Computed values

β-Zn₂V₂O₇, (010) surface plane by r2SCAN+rVV10 → surface energy 0.81 J/m²
Sr₃MgGe₂O₈ (space group C2/c), (100) surface plane by DFT (r2SCAN) → surface energy 1.18 J/m²
Sr3Al2P4 (space group C2/c), (201) surface by r2SCAN+rVV10 → surface energy 0.85 J/m²
NiGa7Si8O28 (space group P1), (010) surface by DFT (r2SCAN) → surface energy 1.25 J/m²
HgWO₄ (space group C2/c), (111) surface plane by DFT (r2SCAN) → surface energy 0.38 J/m²
NdZn (space group Pm3̄m), (210) surface plane by DFT (r2SCAN) → surface energy 1.13 J/m²
TiWSi (space group P6̄2m), (303̄2) surface plane by DFT (r2SCAN) (remark: perhaps lowered by a distortion) → surface energy 2.45 J/m²
Co₁₄Pt (space group P4₂/mnm), (101) surface plane by DFT (r2SCAN) → surface energy 2.17 J/m²
NbP (space group P6̄m2), (112̄2) surface plane by r2SCAN+rVV10 → surface energy 2.61 J/m²
Ti₈Sb (space group R3̄), (101̄1) surface plane by DFT (r2SCAN) → surface energy 1.64 J/m²
Pd₃Sn₂Sb (space group Cmcm), (010) surface plane by RPBE → surface energy 0.61 J/m²
tetragonal spinel LiZnNbO4 (space group P4322), (001) surface by DFT (r2SCAN) → surface energy 1.04 J/m²
Cu₃O₂ (space group R3̄m), (0001) surface plane by DFT (r2SCAN) → surface energy 0.30 J/m²
CsCl-type MgRh (space group Pm3̄m), (110) surface plane by r2SCAN+rVV10 → surface energy 1.94 J/m²
Nb₅GaSn₂ (space group I4/mcm), (110) surface plane by DFT (r2SCAN) → surface energy 1.90 J/m²
Ag₄In₃ (space group I4/mmm), (112) surface plane by DFT (r2SCAN) → surface energy 0.57 J/m²
Sc₄TeS₂ (space group Cmcm), (023) surface plane by DFT-PBEsol → surface energy 0.96 J/m²
NbBe3 (space group R-3m), (01-12) surface by DFT (r2SCAN) → surface energy 2.71 J/m²
Au₂TiAl (space group Fm3̄m), (311) surface plane by DFT-PBEsol → surface energy 1.48 J/m²
Ti₃GaN (space group Pm3̄m), (100) surface plane by DFT (r2SCAN) → surface energy 1.66 J/m²
SrCu₆Si₂ (space group P4/mmm), (112) surface plane by DFT (r2SCAN) → surface energy 1.29 J/m²
Rb₃Bi₂I₆Cl₃ (space group P3̄m1), (101̄0) surface plane by r2SCAN+rVV10 (remark: perhaps lowered by a distortion) → surface energy 0.14 J/m²
NbCoRu (space group I4mm), (102) surface plane by DFT (r2SCAN) → surface energy 2.67 J/m²
Hf₃Ag₄Ga₄ (space group Immm), (011) surface plane by DFT (r2SCAN) → surface energy 1.39 J/m²
MoF₃ (space group R3̄c), (112̄6) surface plane by DFT (r2SCAN) (remark: may be polar) → surface energy 0.98 J/m²
Hf₂CuAs (space group P2₁/m), (111) surface plane by r2SCAN+rVV10 → surface energy 1.86 J/m²
Hf₂Co₂Zn (space group Immm), (101) surface plane by DFT (r2SCAN) → surface energy 2.21 J/m²
Zn₁₆Be₁₆OTe₃₁ (space group Imm2), (211) surface plane by DFT (r2SCAN) → surface energy 0.45 J/m²
TaNb2Ru3 (space group Pmma), (101) surface by DFT (r2SCAN) → surface energy 2.66 J/m²
cubic Cs₂NaSbCl₆, (210) surface plane by r2SCAN+rVV10 → surface energy 0.28 J/m²
WSb2O6 (space group P-1), (1-10) surface by DFT (r2SCAN) → surface energy 0.35 J/m²
Pr₄Cu₃Bi₈ (space group P4̄2m), (100) surface plane by DFT (r2SCAN) → surface energy 0.68 J/m²